Computed values

Crystal & Symmetry & Case & Theory & Remark & Surface energy [J/m2] \\
\hline
Hf$_{3}$Pd$_{2}$NiGaAl$_{2}$ & Amm2, No. 38 & (010) facet, 18.2 Å slab & LDA & doubtful: it includes the strain energy of another functional's geometry & 2.3 \\